Computed values

We ran PET-OMAD-S (machine-learned potential) on Hf2ZrCN2 in C2/m (C2/m order) and found that its bulk modulus B$_{0}$ is 241 GPa.